DFT results

Task: estimate the PBE0@PBE result for a two-dimensional (2D) nanosheet of 24H-cadmium diiodide (1L nanosheet).
Answer: ionization energy 7.32 eV

Q: What does DFT (PBE) give for YScAlN₃(112̄0) surface [P3m1] (4.8 Å thick film)?
A: The ionization energy is 3.46 eV.

Task: estimate the HSE06@PBE result for a two-dimensional (2D) nanosheet of BiSbSe₂Te [R3m] (number of layers: 3).
Answer: ionization energy 5.45 eV

Task: estimate the HSE06@PBE result for a sheet of NbOBrI [C2] (1 layer).
Answer: ionization energy 5.83 eV

Task: estimate the hybrid DFT (HSE06) result for a sheet of BiSbS2I2 [Pmn21] (2 layers).
Answer: ionization energy 6.13 eV

Q: What does DFT (PBEsol) give for TiSiC₂(112̄0) surface [P3m1] (6.5 Å thick film)?
A: The ionization energy is 4.32 eV.

Q: What does hybrid DFT (HSE06) give for YCN(010) surface [C2/m] (9.3 Å thick film)?
A: The ionization energy is 3.26 eV.

Task: estimate the DFT (PBEsol) result for gamma-YPS(010) surface [P2₁/c] (16.2 Å thick film).
Answer: ionization energy 6.54 eV